Crystal  Functional  ΔE(terrace → step foot) [eV]
lone Mg adatom at a square-microfaceted A step on Re(0001)  r2SCAN+rVV10  -0.618